Simulation summary

Formula	Symmetry	Case	Method	Remark	Highest Γ-point phonon frequency [cm-1]
BaSrTiNbO6	F-43m	-	MACE-MPA-0 (machine-learned potential)	without LO-TO splitting	667
Nb3As	#223	-	PBEsol	without LO-TO splitting	278
LaPt4Al3	#166	+2.25% biaxial strain in the (11-20) plane	PET-OMat-S (machine-learned potential)	without LO-TO splitting	315
strontium fluorotitanate	#225	-	SevenNet-0 (machine-learned potential)	without LO-TO splitting	621